Computed values

| Crystal | Symmetry | Case | experiment | Method | Result |
|---|---|---|---|---|---|
| Mn2 S6 Ta9 | P-62m | - | - | r²SCAN+rVV10 | mass density 10.59 g/cc; signed distance to the hull of all other phases (positive above) 40 meV per atom; crystal binding energy relative to isolated atoms 6.68 eV/atom; electronic DOS g(E_F) 0.52 per eV per atom |
| Ga1 In1 La2 O6 | P21/m | spin-paired calculation | - | r²SCAN+U | mass density 7.12 g/cc |
| Nd2 O10 V3 | I4/mmm | - | - | r2SCAN | mass density 5.57 g/cc; signed distance to the hull of all other phases (positive above) 172 meV per atom; electronic DOS g(E_F) 0.24 per eV per atom |
| In1 Sn3 V2 | Cmmm | - | - | r2SCAN | mass density 7.27 g/cc; crystal binding energy relative to isolated atoms 3.68 eV/atom; electronic DOS g(E_F) 0.288 per eV per atom |
| BiCoGaO6 | P321 | - | - | r²SCAN+U+rVV10 | mass density 7.60 g/cc; signed distance to the hull of all other phases (positive above) 110 meV per atom |
| Al1 F3 | P42/mnm | - | Al1 F3 (R-3c): cohesive energy = 5.35 eV per atom (heats of formation); Al1 F3 (trigonal, R-3c): density = 3.1 g/cm³ | r2SCAN | mass density 3.38 g/cc; signed distance to the hull of all other phases (positive above) 55 meV per atom; crystal binding energy relative to isolated atoms 5.37 eV/atom |
| YMoSe3 | P-1 | - | - | r²SCAN+rVV10 | mass density 5.70 g/cc; signed distance to the hull of all other phases (positive above) 111 meV per atom; crystal binding energy relative to isolated atoms 5.01 eV/atom; electronic DOS g(E_F) 0.11 per eV per atom |
| BiAuHfTe4 | Cm | no spin | - | r²SCAN+rVV10 | mass density 8.19 g/cc; crystal binding energy relative to isolated atoms 3.75 eV/atom |
| Fe1 Ga1 Zn1 | C2/m | - | - | r2SCAN | mass density 7.81 g/cc; crystal binding energy relative to isolated atoms 2.93 eV/atom; electronic DOS g(E_F) 0.365 per eV per atom |
| Ag1 Bi4 Ga1 Sn2 | I4/mmm | - | - | r²SCAN+rVV10 | mass density 9.15 g/cc; signed distance to the hull of all other phases (positive above) 174 meV per atom; crystal binding energy relative to isolated atoms 2.75 eV/atom; electronic DOS g(E_F) 0.51 per eV per atom |
| CuRh(SO4)2 | C2/m | - | - | r2SCAN | mass density 4.31 g/cc; signed distance to the hull of all other phases (positive above) 40 meV per atom; crystal binding energy relative to isolated atoms 4.30 eV/atom; electronic DOS g(E_F) 0.09 per eV per atom |
| F4 Ga2 Te1 | P21/c | - | - | r²SCAN+rVV10 | mass density 4.74 g/cc; signed distance to the hull of all other phases (positive above) 65 meV per atom; crystal binding energy relative to isolated atoms 4.00 eV/atom |
| O5 V2 Zr1 | P21/c | - | - | r²SCAN+U | mass density 5.25 g/cc; signed distance to the hull of all other phases (positive above) 46 meV per atom |
| Al1 Cu1 Se3 Zn1 | C2221 | - | - | r2SCAN | mass density 4.95 g/cc; signed distance to the hull of all other phases (positive above) 2 meV per atom; crystal binding energy relative to isolated atoms 3.54 eV/atom |
| Al5 Be11 Co10 | P4/mmm | - | - | PBEsol | mass density 5.57 g/cc; signed distance to the hull of all other phases (positive above) 41 meV per atom; electronic DOS g(E_F) 0.28 per eV per atom |
| H1 Mn2 O8 Rh3 | Cm | - | - | r2SCAN | mass density 6.46 g/cc; signed distance to the hull of all other phases (positive above) 36 meV per atom; crystal binding energy relative to isolated atoms 4.75 eV/atom |
| Ag2 Al1 Ga1 O4 | Pnnm | - | - | r2SCAN | mass density 6.80 g/cc; signed distance to the hull of all other phases (positive above) 7 meV per atom; crystal binding energy relative to isolated atoms 4.74 eV/atom |
| Cd4Nb2O9 | P3c1 | - | - | r2SCAN | mass density 6.76 g/cc; crystal binding energy relative to isolated atoms 4.89 eV/atom |
| La1 Mn1 O4 Rh1 | P-1 | - | - | r²SCAN+U | mass density 6.79 g/cc; signed distance to the hull of all other phases (positive above) 82 meV per atom |
| Au1 In1 O5 Pb1 | Ccce | - | - | r²SCAN+rVV10 | mass density 10.31 g/cc; signed distance to the hull of all other phases (positive above) 58 meV per atom; crystal binding energy relative to isolated atoms 3.99 eV/atom; electronic DOS g(E_F) 0.07 per eV per atom |
| B1 Ni6 Si2 | P-62m | - | - | r2SCAN | mass density 7.73 g/cc; signed distance to the hull of all other phases (positive above) -16 meV per atom; crystal binding energy relative to isolated atoms 5.29 eV/atom; electronic DOS g(E_F) 0.41 per eV per atom |
| Al1 Mn3 V2 | P-3m1 | - | - | LDA | mass density 7.20 g/cc; electronic DOS g(E_F) 0.94 per eV per atom |
| Y4AgGa3 | P-1 | - | - | r2SCAN | mass density 5.79 g/cc; signed distance to the hull of all other phases (positive above) 15 meV per atom; crystal binding energy relative to isolated atoms 4.12 eV/atom; electronic DOS g(E_F) 0.60 per eV per atom |
| Ca1 Ir3 | R3m | - | - | r2SCAN | mass density 15.05 g/cc; signed distance to the hull of all other phases (positive above) 40 meV per atom; crystal binding energy relative to isolated atoms 6.23 eV/atom; electronic DOS g(E_F) 0.78 per eV per atom |
| Ag2 Nb2 S5 | Pnma | - | - | r²SCAN+rVV10 | mass density 5.16 g/cc; signed distance to the hull of all other phases (positive above) 36 meV per atom; crystal binding energy relative to isolated atoms 4.76 eV/atom |
| Lu2RuO6 | Pc | - | - | r2SCAN | mass density 8.25 g/cc; signed distance to the hull of all other phases (positive above) 43 meV per atom; crystal binding energy relative to isolated atoms 6.10 eV/atom |
| Ca4 O6 Ru1 | R-3c | - | - | r2SCAN | mass density 4.25 g/cc; signed distance to the hull of all other phases (positive above) 15 meV per atom; crystal binding energy relative to isolated atoms 5.56 eV/atom |
| W7Cr | Im-3m | - | - | revTPSS | mass density 18.30 g/cc; electronic DOS g(E_F) 0.48 per eV per atom |
| Cd3 Pr2 Sb4 | P-3m1 | - | - | r²SCAN+rVV10 | mass density 6.58 g/cc; signed distance to the hull of all other phases (positive above) 41 meV per atom; electronic DOS g(E_F) 0.27 per eV per atom |
| Al1 In1 Nb1 Se5 | P1 | - | - | r²SCAN+rVV10 | mass density 5.21 g/cc; signed distance to the hull of all other phases (positive above) 56 meV per atom; crystal binding energy relative to isolated atoms 4.19 eV/atom |
| Ge1 Se3 Tl1 | P1 | - | - | r2SCAN | mass density 5.77 g/cc; signed distance to the hull of all other phases (positive above) 22 meV per atom; crystal binding energy relative to isolated atoms 3.07 eV/atom |
| Fe2NbSb | P-4m2 | - | - | r²SCAN+rVV10 | mass density 8.68 g/cc; signed distance to the hull of all other phases (positive above) 73 meV per atom; crystal binding energy relative to isolated atoms 4.98 eV/atom; electronic DOS g(E_F) 0.26 per eV per atom |